tetragonal TaNbCu3Ti3 [No. 99]
functional: hybrid DFT (HSE06)
cell volume per atom: 15.4 Å³ per atom

trigonal FrRbAg2Te2 [No. 164]
functional: hybrid DFT (HSE06)
cell volume per atom: 37.3 Å³ per atom

TlAlPAs [Cc]
functional: DFT-PBEsol
cell volume per atom: 24.7 Å³ per atom

orthorhombic RuMoCN [No. 38]
functional: r²SCAN+SOC
cell volume per atom: 10.1 Å³ per atom

orthorhombic YRu2GeSi [No. 42]
functional: DFT-PBEsol
cell volume per atom: 16.8 Å³ per atom

Mg3Cd3HfO8 [C2/m]
functional: DFT (r2SCAN)
cell volume per atom: 12.3 Å³ per atom

La6BiSe12 [R-3]
functional: DFT-PBEsol
cell volume per atom: 30.2 Å³ per atom

MgZnSSe [R3m], at 1 GPa
functional: DFT-PBEsol
cell volume per atom: 22.1 Å³ per atom